Simulation summary

According to PET-OMat-S (machine-learned potential), Ge2Si2C (Imm2) ((100)-plane biaxial strain: -2.4%) has a V/N of 16.8 Å³ per atom. According to RPA@r2SCAN, Sc2InN (R-3m) has a formation energy from the elements of -1.23 eV/atom. At the revM06 level, NiC2N2SeS (Cm) (parallel spins) (remark: doubtful) shows a calculated electronic band gap of 4.91 eV. At the N12-SX level, CdHg3Mg4S2Se6 (Cm) (+1% uniaxial strain along [010]) shows a calculated Eg^dir of 1.147 eV. According to PET-OMat-S (machine-learned potential), PuIn3 (P4/mmm) ((001)-plane biaxial strain: +0.8%) (remark: not the ground state) has a V/N of 25.6 Å³ per atom. At the M08-SO level, ordered BaHf0.5Zr0.5F6 (C222) ((100)-plane biaxial strain: +0.5%) shows a calculated Eg^dir of 12.32 eV. At the SCAN level, Mg3VRh4 (R-3m) shows an electronic density of states near the Fermi level (within about 0.2 eV) of 0.424 states/eV per atom. According to HSE06, EuNi2Ga (P63/mmc) has a calculated electronic band gap of 0.00 eV.